PBEsol gives the (111) surface plane of cubic Ti<sub>3</sub>Ga [No. 221] (13.7 Å thick film) a surface energy of 2.1 J m-2.

MACE-MPA-0 (machine-learned potential) gives the (11-20) surface plane of trigonal ordered YCuGe<sub>0.5</sub>Sn<sub>0.5</sub> [No. 156] (8.7 Å thick film) a surface energy of 1.2 J m-2.

HSE06 gives the (110) surface of SrLa2Ag [P4mm] (8.0 Å film) (remark: doubtful: it includes the strain energy of another functional's geometry) a surface energy of 0.6 J m-2.

HSE06 predicts that the (110) surface plane of tetragonal NiCu<sub>3</sub> [No. 123] (3.5 Å thick film) (remark: doubtful: it includes the strain energy of another functional's geometry) has a surface energy of 1.3 J m-2.

SevenNet-l3i5 (machine-learned potential) gives the (100) surface plane of tetragonal Cs<sub>2</sub>SnCl<sub>2</sub>I<sub>2</sub> [No. 139] (11.1 Å thick film) a surface energy of 0.1 J m-2.

LDA predicts that the (11-20) surface plane of trigonal AuCu<sub>2</sub>InSn<sub>4</sub> [No. 164] (10.8 Å thick film) (remark: doubtful: it includes the strain energy of another functional's geometry) has a surface energy of 0.9 J m-2.

PET-OMat-S (machine-learned potential) gives the (11-20) surface plane of trigonal LiMnIrO<sub>6</sub> [No. 149] (7.5 Å thick film) a surface energy of 0.6 J m-2.

MACE-MPA-0 (machine-learned potential) gives the (0001) surface of MoRu2 [P63/mmc] (13.0 Å film) a surface energy of 2.1 J m-2.

HSE03 gives the (010) surface of Ru3Pt2Ni [Cm] (6.8 Å film) (remark: doubtful: it includes the strain energy of another functional's geometry) a surface energy of 2.2 J m-2.

EAM (force field) predicts that the (10-10) surface plane of hexagonal Zr<sub>3</sub>NiCu<sub>2</sub>Al<sub>3</sub> [No. 189] (16.9 Å thick film) has a surface energy of 1.9 J m-2.

r2SCAN+rVV10 gives the (110) surface plane of tetragonal CoPtCu [No. 99] (3.8 Å thick film) (remark: doubtful: it includes the strain energy of another functional's geometry) a surface energy of 2.3 J m-2.

MACE-MPA-0 (machine-learned potential) gives the (001) surface plane of monoclinic Co<sub>6</sub>Cu [No. 12] (14.7 Å thick film) a surface energy of 2.7 J m-2.

HSE12s predicts that the (100) surface plane of tetragonal BaPtGa [No. 129] (4.6 Å thick film) (remark: doubtful: it includes the strain energy of another functional's geometry) has a surface energy of 0.5 J m-2.

PBEsol gives the (100) surface of Y4ScS4 [I4/m] (8.4 Å film) a surface energy of 1.0 J m-2.

r2SCAN predicts that the (001) surface plane of monoclinic Pb<sub>2</sub>O<sub>3</sub> [No. 14] (14.4 Å thick film) has a surface energy of 0.7 J m-2.

mBEEF predicts that the (100) surface plane of tetragonal MgAuZn<sub>2</sub> [No. 139] (10.1 Å thick film) (remark: doubtful: it includes the strain energy of another functional's geometry) has a surface energy of 1.1 J m-2.

HSE06 gives the (010) surface plane of monoclinic PtNi<sub>2</sub>Cu<sub>3</sub> [No. 8] (6.5 Å thick film) (remark: doubtful: it includes the strain energy of another functional's geometry) a surface energy of 1.1 J m-2.

HSE06 predicts that the (010) surface plane of monoclinic Nb<sub>5</sub>TiC<sub>6</sub> [No. 12] (4.7 Å thick film) (remark: doubtful: it includes the strain energy of another functional's geometry) has a surface energy of 3.7 J m-2.

r2SCAN predicts that the (001) surface plane of monoclinic Mg<sub>5</sub>Ga<sub>2</sub> [No. 15] (11.3 Å thick film) (remark: doubtful: it includes the strain energy of another functional's geometry) has a surface energy of 0.8 J m-2.

MACE-MPA-0 (machine-learned potential) gives the (010) surface of HgZnS2 [Cm] (5.9 Å film) a surface energy of 0.3 J m-2.

PBEsol gives the (001) surface plane of cubic TlAt [No. 225] (3.5 Å thick film) a surface energy of 0.1 J m-2.

MACE-MPA-0 (machine-learned potential) predicts that the (100) surface plane of tetragonal ScHf<sub>2</sub>Si<sub>2</sub> [No. 127] (3.5 Å thick film) has a surface energy of 2.1 J m-2.

PBEsol predicts that the (311) surface plane of cubic PtAg<sub>3</sub> [No. 221] (6.0 Å thick film) has a surface energy of 1.5 J m-2.

rev-vdW-DF2 gives the (001) surface plane of monoclinic CuGaOS [No. 14] (14.7 Å thick film) (remark: doubtful: it includes the strain energy of another functional's geometry) a surface energy of 0.7 J m-2.

PBEsol gives the (001) surface plane of monoclinic CuWO<sub>4</sub> [No. 14] (10.5 Å thick film) (remark: not the ground state; doubtful: two programs disagree under PBEsol) a surface energy of 0.6 J m-2.

r2SCAN gives the (110) surface plane of tetragonal Hf<sub>5</sub>Fe<sub>4</sub>Al [No. 123] (8.8 Å thick film) (remark: doubtful) a surface energy of 2.1 J m-2.

HSE06 gives the (100) surface plane of orthorhombic Ni<sub>2</sub>SnSb [No. 57] (7.9 Å thick film) (remark: doubtful: it includes the strain energy of another functional's geometry) a surface energy of 1.4 J m-2.

Stillinger-Weber (force field) predicts that the (100) surface plane of orthorhombic ordered Cd<sub>0.2</sub>Hg<sub>0.8</sub>S<sub>0.2</sub>Te<sub>0.8</sub> [No. 44] (9.0 Å thick film) has a surface energy of 0.5 J m-2.

MACE-MPA-0 (machine-learned potential) predicts that the (010) surface plane of monoclinic In<sub>3</sub>P<sub>2</sub>As [No. 9] (6.3 Å thick film) has a surface energy of 0.5 J m-2.

LDA gives the (100) surface plane of tetragonal Y<sub>2</sub>ScIn<sub>2</sub> [No. 127] (15.6 Å thick film) (remark: doubtful: it includes the strain energy of another functional's geometry) a surface energy of 1.5 J m-2.

r2SCAN+SOC gives the (010) surface plane of orthorhombic ordered Cs<sub>0.5</sub>K<sub>0.5</sub>C [No. 62] (11.7 Å thick film) (remark: doubtful: it includes the strain energy of another functional's geometry) a surface energy of 0.3 J m-2.

r2SCAN predicts that the (0001) surface plane of rhombohedral YGa<sub>3</sub> [No. 166] (9.2 Å thick film) has a surface energy of 1.1 J m-2.